{"compound": "tetragonal AlTa5Sb2", "space_group": "I4/mcm", "system": "(101) surface", "method": "GGA-PBEsol", "work function [eV]": 4.40}
{"compound": "hexagonal Zn4HgSr", "space_group": "P-6m2", "system": "(11-20) surface", "method": "r²SCAN", "work function [eV]": 3.66}
{"compound": "ZrNb8", "space_group": "I4/mmm", "system": "(301) surface", "method": "r²SCAN", "work function [eV]": 4.49}
{"compound": "SrLaC4", "space_group": "P2/c", "system": "(111) surface", "method": "r²SCAN", "work function [eV]": 2.70}
{"compound": "Co2P", "space_group": "Fm-3m", "system": "(111) surface, no spin", "method": "GGA-PBEsol", "work function [eV]": 4.52}
{"compound": "monoclinic FeSbTe", "space_group": "P21/c", "system": "(010) surface", "method": "r²SCAN", "work function [eV]": 4.61}
{"compound": "tetragonal PdBe2O3", "space_group": "P42/mmc", "system": "(101) surface", "method": "r²SCAN", "work function [eV]": 5.54}
{"compound": "rhombohedral SnPdMg", "space_group": "R-3m", "system": "(10-11) surface", "method": "r²SCAN", "work function [eV]": 3.86}
{"compound": "Li6BiTe2", "space_group": "P-3m1", "system": "(01-14) surface", "method": "r2SCAN+D4", "work function [eV]": 3.81}
{"compound": "orthorhombic MoZrN2", "space_group": "Pnma", "system": "(012) surface", "method": "r²SCAN", "work function [eV]": 3.84}
{"compound": "WTe5", "space_group": "Cmcm", "system": "(013) surface", "method": "r2SCAN+rVV10", "work function [eV]": 4.53}
{"compound": "Re3H", "space_group": "P-31m", "system": "(0001) surface", "method": "r²SCAN", "work function [eV]": 4.83}
{"compound": "trigonal Al3Pt7O6", "space_group": "P-3m1", "system": "(10-10) surface", "method": "r²SCAN", "work function [eV]": 5.25}
{"compound": "orthorhombic MnCaSb3", "space_group": "Pbcm", "system": "(110) surface", "method": "r²SCAN", "work function [eV]": 4.15}
{"compound": "tetragonal ZrScN2", "space_group": "P4/nmm", "system": "(001) surface", "method": "r²SCAN", "work function [eV]": 1.76}
{"compound": "tetragonal Nb2B", "space_group": "P42/mnm", "system": "(210) surface", "method": "r²SCAN", "work function [eV]": 4.24}
{"compound": "monoclinic V2Nb2C3", "space_group": "C2/m", "system": "(201) surface", "method": "r²SCAN", "work function [eV]": 3.71}
{"compound": "orthorhombic Sc3P2S", "space_group": "Immm", "system": "(001) surface", "method": "r²SCAN", "work function [eV]": 3.36}
{"compound": "TiCoRuAl", "space_group": "F-43m", "system": "(210) surface, no spin", "method": "GGA-PBEsol", "work function [eV]": 4.12}
{"compound": "tetragonal Sn2Au2MgLu", "space_group": "P-4m2", "system": "(210) surface", "method": "r²SCAN", "work function [eV]": 4.03}
{"compound": "hexagonal Ir2B", "space_group": "P63/mmc", "system": "(10-10) surface", "method": "r²SCAN", "work function [eV]": 5.39}
{"compound": "tetragonal CrCdTe2", "space_group": "I-42d", "system": "(110) surface", "method": "r²SCAN", "work function [eV]": 4.91}
{"compound": "monoclinic Mo2Ca2C3", "space_group": "C2/m", "system": "(10-1) surface", "method": "GGA-PBEsol", "work function [eV]": 3.43}
{"compound": "hexagonal Zn2Ca", "space_group": "P63/mmc", "system": "(10-12) surface", "method": "r²SCAN", "work function [eV]": 2.79}
{"compound": "MoTcB4", "space_group": "Pmmn", "system": "(101) surface", "method": "r²SCAN", "work function [eV]": 4.35}
{"compound": "tetragonal Cu2CaSi2", "space_group": "I4/mmm", "system": "(101) surface", "method": "r²SCAN", "work function [eV]": 2.72}
{"compound": "Y2CS", "space_group": "C2/m", "system": "(101) surface", "method": "r²SCAN", "work function [eV]": 3.20}
{"compound": "tetragonal Sn2GaTa5", "space_group": "I4/mcm", "system": "(101) surface", "method": "r²SCAN", "work function [eV]": 4.37}
{"compound": "orthorhombic Cr2WNd3B12", "space_group": "Cmmm", "system": "(010) surface", "method": "r²SCAN", "work function [eV]": 2.71}
{"compound": "hexagonal Mn2SbTe", "space_group": "P-6m2", "system": "(11-23) surface", "method": "r²SCAN", "work function [eV]": 4.49}
{"compound": "low-temperature phase BiMn", "space_group": "P63/mmc", "system": "(11-20) surface", "method": "r²SCAN", "work function [eV]": 4.28}
{"compound": "tetragonal ScSrSi", "space_group": "P4/nmm", "system": "(001) surface", "method": "GGA-PBEsol", "work function [eV]": 2.22}